hafnium zirconium oxide HfZrO$_{4}$ in #7, vacancy–vacancy complex (Va$_\text{Zr}$–Va$_\text{O}$), at an O site coordinated by 2 Hf and 2 Zr (mean distance 2.19 Å), magnetic moment 0 μB in charge state +2 and 1 μB in charge state +1, metastable configuration in charge state +1 by HISS (remark: a lower electronic state was found; one vibration describes it poorly; from an extrapolated curve; such values missed their lab check) => electron–phonon coupling strength (Huang–Rhys factor) in charge state +1, from the geometry of charge state +2 150